First-principles data

| compound | space group | case | theory | remark | result |
|---|---|---|---|---|---|
| wurtzite aluminum nitride | - | silver at the aluminum position, total spin moment of 1 μB in the -1 charge state and 0 μB in the -2 charge state | DFT-HSE06 | such values missed their lab check | Franck–Condon shift d_FC in charge state -1, from the geometry of charge state -2 0.62 eV; HR factor, q = -1, starting at the q = -2 geometry 14; energy of the effective phonon mode at charge -1, 1D configuration coordinate for the -1/-2 transition 35 meV; Franck–Condon shift d_FC in charge state -2, from the geometry of charge state -1 0.67 eV; HR factor, q = -2, starting at the q = -1 geometry 17; energy of the effective phonon mode at charge -2, 1D configuration coordinate for the -1/-2 transition 32 meV |
| low quartz (silica) | - | interstitial oxygen paired with phosphorus at the silicon position, M_tot = 0 μ_B at q = +1, M_tot = 1 μ_B at q = 0, metastable state at q = 0 | HISS | a lower electronic state was found; such values missed their lab check | Franck–Condon shift d_FC in charge state +1, from the geometry of charge state 0 4.39 eV |
| cubic boron arsenide | F-43m, no. 216 | titanium at the boron position, total spin moment of 1 μB in the 0 charge state and 2 μB in the -1 charge state | HISS | such values missed their lab check | Franck–Condon shift d_FC in charge state 0, from the geometry of charge state -1 0.03 eV; HR factor, q = 0, starting at the q = -1 geometry 1.0; energy of the effective phonon mode at charge 0, 1D configuration coordinate for the 0/-1 transition 29 meV; Franck–Condon shift d_FC in charge state -1, from the geometry of charge state 0 0.03 eV; HR factor, q = -1, starting at the q = 0 geometry 1.0; energy of the effective phonon mode at charge -1, 1D configuration coordinate for the 0/-1 transition 29 meV |
| boron nitride | F-43m, no. 216 | hydrogen interstitial, M_tot = 1 μ_B at q = 0, M_tot = 0 μ_B at q = -1, metastable state at q = 0 | DFT-r2SCAN | such values missed their lab check | Franck–Condon shift d_FC in charge state 0, from the geometry of charge state -1 1.65 eV; HR factor, q = 0, starting at the q = -1 geometry 15; energy of the effective phonon mode at charge 0, 1D configuration coordinate for the 0/-1 transition 106 meV; Franck–Condon shift d_FC in charge state -1, from the geometry of charge state 0 1.06 eV; HR factor, q = -1, starting at the q = 0 geometry 10; energy of the effective phonon mode at charge -1, 1D configuration coordinate for the 0/-1 transition 98 meV |
| monoclinic hafnia | - | missing oxygen atom paired with tungsten at the hafnium position, O site in a shell of 4 Hf, mean radius 2.20 Å, charge states +2 and +1 with net moments of 2 μB and 1 μB respectively, the +2 state being metastable | DD-r2SCAN | such values missed their lab check | Franck–Condon shift d_FC in charge state +2, from the geometry of charge state +1 1.10 eV; HR factor, q = +2, starting at the q = +1 geometry 41; energy of the effective phonon mode at charge +2, 1D configuration coordinate for the +2/+1 transition 22 meV; Franck–Condon shift d_FC in charge state +1, from the geometry of charge state +2 1.12 eV; HR factor, q = +1, starting at the q = +2 geometry 38; energy of the effective phonon mode at charge +1, 1D configuration coordinate for the +2/+1 transition 24 meV |
| HZO | Pc, no. 7 | nitrogen interstitial, total spin moment of 1 μB in the -2 charge state and 0 μB in the -3 charge state | DD-r2SCAN | one charge is never the lowest (negative U); the same atoms are lower as another defect; such values missed their lab check | Franck–Condon shift d_FC in charge state -2, from the geometry of charge state -3 1.52 eV; HR factor, q = -2, starting at the q = -3 geometry 46; energy of the effective phonon mode at charge -2, 1D configuration coordinate for the -2/-3 transition 29 meV; Franck–Condon shift d_FC in charge state -3, from the geometry of charge state -2 1.70 eV; HR factor, q = -3, starting at the q = -2 geometry 47; energy of the effective phonon mode at charge -3, 1D configuration coordinate for the -2/-3 transition 32 meV |
| sapphire (aluminum oxide) | - | silicon at the aluminum position, M_tot = 1 μ_B at q = 0, M_tot = 0 μ_B at q = -1, metastable state at q = -1 | DFT-r2SCAN | one charge is never the lowest (negative U); such values missed their lab check | Franck–Condon shift d_FC in charge state 0, from the geometry of charge state -1 1.80 eV; HR factor, q = 0, starting at the q = -1 geometry 25; energy of the effective phonon mode at charge 0, 1D configuration coordinate for the 0/-1 transition 67 meV; Franck–Condon shift d_FC in charge state -1, from the geometry of charge state 0 1.49 eV; HR factor, q = -1, starting at the q = 0 geometry 21; energy of the effective phonon mode at charge -1, 1D configuration coordinate for the 0/-1 transition 64 meV |
| hexagonal La2O3 | P-3m1 | Ti on La's site, net spin 1 μB at charge 0 and 0 μB at charge -1, in a metastable form at charge -1 | HISS | a lower electronic state was found; such values missed their lab check | Franck–Condon shift d_FC in charge state 0, from the geometry of charge state -1 1.17 eV; HR factor, q = 0, starting at the q = -1 geometry 34; energy of the effective phonon mode at charge 0, 1D configuration coordinate for the 0/-1 transition 30 meV; energy of the effective phonon mode at charge -1, 1D configuration coordinate for the 0/-1 transition 28 meV |
| beta-silicon nitride | - | carbon at the silicon position, total spin moment of 0 μB in the -2 charge state and 1 μB in the -3 charge state | DD-r2SCAN | one charge is never the lowest (negative U); from an extrapolated curve; such values missed their lab check | Franck–Condon shift d_FC in charge state -3, from the geometry of charge state -2 3.28 eV |
| monoclinic zirconium dioxide | P21/c, no. 14 | carbon at the oxygen position, 3-coordinate O site, mean O–Zr bond length 2.09 Å, spin-only moments 1 μB (charge +3) and 2 μB (charge +2) | HISS | it has rearranged away from the named sites; one charge is never the lowest (negative U); the spin is unsure; from an extrapolated curve; such values missed their lab check | Franck–Condon shift d_FC in charge state +2, from the geometry of charge state +3 4.04 eV |
| 4H-silicon carbide | - | hydrogen interstitial paired with germanium at the silicon position, quasi-cubic (k) Si site, total magnetic moment 0 μB for q = +1 and 1 μB for q = 0, metastable configuration for q = +1 | DD-r2SCAN | one charge is never the lowest (negative U); such values missed their lab check | Franck–Condon shift d_FC in charge state +1, from the geometry of charge state 0 2.69 eV |
| α-gallium nitride | - | cadmium at the gallium position paired with calcium at the gallium position, M_tot = 1 μ_B at q = -1, M_tot = 0 μ_B at q = -2, metastable state at q = -2 | DFT-HSE06 | the pair isn't bound at some charges; such values missed their lab check | Franck–Condon shift d_FC in charge state -1, from the geometry of charge state -2 0.49 eV; HR factor, q = -1, starting at the q = -2 geometry 14; energy of the effective phonon mode at charge -1, 1D configuration coordinate for the -1/-2 transition 28 meV; Franck–Condon shift d_FC in charge state -2, from the geometry of charge state -1 0.56 eV; HR factor, q = -2, starting at the q = -1 geometry 16; energy of the effective phonon mode at charge -2, 1D configuration coordinate for the -1/-2 transition 30 meV |
| rutile TiO2 | P42/mnm | vanadium (V, which isn't a vacancy) on Ti's site, net spin 1 μB at charge 0 and 2 μB at charge -1 | DFT-r2SCAN | depends on the cell's size; from an extrapolated curve; such values missed their lab check | Franck–Condon shift d_FC in charge state -1, from the geometry of charge state 0 0.76 eV; HR factor, q = -1, starting at the q = 0 geometry 23 |
| wurtzite zinc oxide | - | hydrogen interstitial paired with tin at the zinc position, M_tot = 0 μ_B at q = +3, M_tot = 1 μ_B at q = +2, metastable state at q = +3 | HISS | one charge is never the lowest (negative U); the pair isn't bound at some charges; from an extrapolated curve; such values missed their lab check | Franck–Condon shift d_FC in charge state +2, from the geometry of charge state +3 1.09 eV |
| diamond cubic Si | Fd-3m | Sb on Si's site next to interstitial Si, net spin 0 μB at charge +1 and 1 μB at charge 0, in a metastable form at charge +1 and 0 | DFT-HSE06 | such values missed their lab check | Franck–Condon shift d_FC in charge state +1, from the geometry of charge state 0 0.07 eV; HR factor, q = +1, starting at the q = 0 geometry 3.4; energy of the effective phonon mode at charge +1, 1D configuration coordinate for the +1/0 transition 20 meV; Franck–Condon shift d_FC in charge state 0, from the geometry of charge state +1 0.06 eV; HR factor, q = 0, starting at the q = +1 geometry 3.2; energy of the effective phonon mode at charge 0, 1D configuration coordinate for the +1/0 transition 20 meV |
| C-type yttria | - | antimony at the yttrium position, 6-coordinate Y site, mean Y–O bond length 2.28 Å, spin-only moments 0 μB (charge -2) and 1 μB (charge -3) | HISS | it has rearranged away from the named sites; one charge is never the lowest (negative U); from an extrapolated curve; such values missed their lab check | Franck–Condon shift d_FC in charge state -3, from the geometry of charge state -2 2.00 eV |
| rutile germania | P42/mnm, no. 136 | palladium at the germanium position, total spin moment of 0 μB in the 0 charge state and 1 μB in the -1 charge state | DFT-r2SCAN | such values missed their lab check | Franck–Condon shift d_FC in charge state 0, from the geometry of charge state -1 0.95 eV; HR factor, q = 0, starting at the q = -1 geometry 13; energy of the effective phonon mode at charge 0, 1D configuration coordinate for the 0/-1 transition 66 meV; Franck–Condon shift d_FC in charge state -1, from the geometry of charge state 0 0.97 eV; HR factor, q = -1, starting at the q = 0 geometry 13; energy of the effective phonon mode at charge -1, 1D configuration coordinate for the 0/-1 transition 66 meV |
| sinoite (disilicon dinitride oxide) | - | oxygen-on-nitrogen antisite, M_tot = 0 μ_B at q = -1, M_tot = 1 μ_B at q = -2, metastable state at q = -1 | DFT-HSE06 | one charge is never the lowest (negative U); from an extrapolated curve; such values missed their lab check | Franck–Condon shift d_FC in charge state -2, from the geometry of charge state -1 2.07 eV; HR factor, q = -2, starting at the q = -1 geometry 59 |
| MgO | Fm-3m | Ge on Mg's site, net spin 0 μB at charge +2 and 1 μB at charge +1 | HISS | one charge is never the lowest (negative U); such values missed their lab check | Franck–Condon shift d_FC in charge state +2, from the geometry of charge state +1 2.35 eV; HR factor, q = +2, starting at the q = +1 geometry 31; energy of the effective phonon mode at charge +2, 1D configuration coordinate for the +2/+1 transition 72 meV; energy of the effective phonon mode at charge +1, 1D configuration coordinate for the +2/+1 transition 63 meV; free-to-bound emission linewidth at 0 K (hole capture in charge state +1) 0.89 eV |
| rutile tin dioxide | P42/mnm, no. 136 | carbon at the oxygen position, total spin moment of 1 μB in the +3 charge state and 0 μB in the +2 charge state | DFT-r2SCAN | it has rearranged away from the named sites; the same atoms are lower as another defect; from an extrapolated curve; such values missed their lab check | Franck–Condon shift d_FC in charge state +2, from the geometry of charge state +3 1.51 eV |
| ZB gallium arsenide | - | hydrogen interstitial paired with nitrogen at the arsenic position, M_tot = 1 μ_B at q = 0, M_tot = 0 μ_B at q = -1, metastable state at q = -1 | DFT-HSE06 | such values missed their lab check | Franck–Condon shift d_FC in charge state 0, from the geometry of charge state -1 0.34 eV; HR factor, q = 0, starting at the q = -1 geometry 22; energy of the effective phonon mode at charge 0, 1D configuration coordinate for the 0/-1 transition 15 meV; Franck–Condon shift d_FC in charge state -1, from the geometry of charge state 0 0.26 eV; HR factor, q = -1, starting at the q = 0 geometry 17; energy of the effective phonon mode at charge -1, 1D configuration coordinate for the 0/-1 transition 15 meV |
| 2H-tungsten disulfide | P63/mmc, no. 194 | carbon at the sulfur position, total spin moment of 0 μB in the 0 charge state and 1 μB in the -1 charge state | DFT-HSE06 | such values missed their lab check | Franck–Condon shift d_FC in charge state 0, from the geometry of charge state -1 0.09 eV; HR factor, q = 0, starting at the q = -1 geometry 3.1; energy of the effective phonon mode at charge 0, 1D configuration coordinate for the 0/-1 transition 29 meV; Franck–Condon shift d_FC in charge state -1, from the geometry of charge state 0 0.10 eV; HR factor, q = -1, starting at the q = 0 geometry 3.2; energy of the effective phonon mode at charge -1, 1D configuration coordinate for the 0/-1 transition 33 meV |
| zinc-blende gallium antimonide | - | missing antimony atom, total spin moment of 0 μB in the +1 charge state and 1 μB in the 0 charge state | DD-r2SCAN | one charge is never the lowest (negative U); such values missed their lab check | Franck–Condon shift d_FC in charge state +1, from the geometry of charge state 0 0.36 eV; Franck–Condon shift d_FC in charge state 0, from the geometry of charge state +1 0.31 eV |
| beta-gallium(III) oxide | C2/m, no. 12 | missing gallium atom paired with sulfur at the oxygen position, Ga site: 4-fold O coordination, mean distance 1.84 Å, O site: 3-fold Ga coordination, mean distance 1.87 Å, net moment 1 μB (q = +2) and 0 μB (q = +1), metastable geometry for q = +1 | HISS | it has rearranged away from the named sites; one charge is never the lowest (negative U); the same atoms are lower as another defect; such values missed their lab check | Franck–Condon shift d_FC in charge state +2, from the geometry of charge state +1 1.82 eV; HR factor, q = +2, starting at the q = +1 geometry 66; energy of the effective phonon mode at charge +2, 1D configuration coordinate for the +2/+1 transition 24 meV; Franck–Condon shift d_FC in charge state +1, from the geometry of charge state +2 1.66 eV; HR factor, q = +1, starting at the q = +2 geometry 52; energy of the effective phonon mode at charge +1, 1D configuration coordinate for the +2/+1 transition 28 meV |